Simulation summary

LiHTe(110) surface [Pmc2_1], 3.7 Å thick film
functional: r2SCAN+D4
remark: doubtful: it includes the strain energy of another functional's geometry
E_surf: 0.21 J/m2

PdAg5Sn2 [P3m1], (11-20) surface, 7.7 Å film
functional: PET-OMAD-S (machine-learned potential)
E_surf: 0.71 J/m2

TiCoGeSi [Pmn21], (100) surface, 7.6 Å film
functional: PBEsol
E_surf: 1.63 J/m2

ordered Rb0.5Li0.5Br(100) surface [Immm], 10.7 Å thick film
functional: r2SCAN
E_surf: 0.26 J/m2

YMg5(101) surface [P4/mmm], 10.0 Å thick film
functional: LDA
E_surf: 0.97 J/m2

Rh5InAl4 [P4/mmm], (101) surface, 8.7 Å film
functional: HSE06
remark: doubtful: it includes the strain energy of another functional's geometry
E_surf: 2.48 J/m2

Sn3CdSe4(10-10) surface [R-3m], 4.8 Å thick film
functional: r2SCAN
E_surf: 0.22 J/m2

AlInCu2Se4(100) surface [I-42m], 14.2 Å thick film
functional: PET-OMat-S (machine-learned potential)
E_surf: 0.59 J/m2

In2Co(101) surface [I4/mcm], 6.3 Å thick film
functional: PBEsol+SOC
remark: doubtful: the cells may differ in a second way, such as a distortion that only some of them made, so their differences needn't come from the stated change
E_surf: 1.01 J/m2

SnCu2Tl2Se4(110) surface [Fmm2], 16.0 Å thick film
functional: LDA
remark: doubtful: it includes the strain energy of another functional's geometry
E_surf: 0.25 J/m2

Mg2PdAu8 [C2/m], (110) surface, 11.6 Å film
functional: SevenNet-l3i5 (machine-learned potential)
E_surf: 0.94 J/m2

CoV7(100) surface [I4/mmm], 6.2 Å thick film
functional: r2SCAN
E_surf: 2.87 J/m2

ZnAu2Mn(110) surface [Fm-3m], 4.4 Å thick film
functional: r2SCAN+rVV10
E_surf: 1.25 J/m2

Ta10Ge7(10-10) surface [P-31m], 13.4 Å thick film
functional: r2SCAN
E_surf: 1.92 J/m2

AlAuTi(110) surface [I4mm], 4.1 Å thick film
functional: PBEsol
E_surf: 1.61 J/m2

Al2Ga2BAs5(11-20) surface [R3m], 5.8 Å thick film
functional: WC
remark: doubtful: it includes the strain energy of another functional's geometry
E_surf: 0.68 J/m2

Cs2GeCl5Br [I4mm], (100) surface, 7.3 Å film
functional: r2SCAN
E_surf: 0.12 J/m2

Ir3HfCa2(10-10) surface [P6_3/mmc], 4.9 Å thick film
functional: vdW-DF-C09
remark: doubtful: it includes the strain energy of another functional's geometry
E_surf: 1.84 J/m2

LuNaPo2(11-20) surface [R-3m], 6.6 Å thick film
functional: r2SCAN
E_surf: 0.60 J/m2

Ti4NO [I41md], (110) surface, 12.3 Å film
functional: HSE06
remark: doubtful: it includes the strain energy of another functional's geometry
E_surf: 2.87 J/m2

ZnCuLa4(110) surface [P4/mmm], 7.9 Å thick film
functional: MACE-MPA-0 (machine-learned potential)
E_surf: 0.68 J/m2

baryte (barium sulphate), (001) surface plane, 10.7 Å thick film
functional: PBEsol+D3(BJ)
remark: doubtful: it includes the strain energy of another functional's geometry
E_surf: 0.57 J/m2

IrSr6Ba8(0001) surface [R-3], 14.1 Å thick film
functional: mBEEF
remark: doubtful: it includes the strain energy of another functional's geometry
E_surf: 0.28 J/m2

ZrTe2 [C2/m], (100) surface, 9.5 Å film
functional: optB88-vdW
remark: doubtful: it includes the strain energy of another functional's geometry
E_surf: 0.54 J/m2

AuCs3Ge4(100) surface [Pmmn], 17.8 Å thick film
functional: PBEsol
E_surf: 0.28 J/m2

Al4CdSb4S(11-20) surface [R3m], 4.3 Å thick film
functional: mBEEF
remark: doubtful: it includes the strain energy of another functional's geometry
E_surf: 0.48 J/m2

GaAgSr2(010) surface [Amm2], 6.8 Å thick film
functional: HSE06
remark: doubtful: it includes the strain energy of another functional's geometry
E_surf: 0.58 J/m2

In2CuNi2(11-20) surface [P3m1], 8.4 Å thick film
functional: LDA
remark: doubtful: it includes the strain energy of another functional's geometry
E_surf: 1.34 J/m2

ordered Mg0.5Zn0.5S(001) surface [Pnma], 20.6 Å thick film
functional: r2SCAN+D3(BJ)-ATM
E_surf: 0.71 J/m2

Pb2SSe [Pmn21], (100) surface, 8.6 Å film
functional: PBEsol
E_surf: 0.33 J/m2

NaCl-type neptunium monoarsenide(001) surface, 8.6 Å thick film
functional: PET-OMat-S (machine-learned potential)
E_surf: 0.78 J/m2

Ga2Al3As3Sb2 [Imm2], (100) surface, 4.1 Å film
functional: HSE06
E_surf: 0.53 J/m2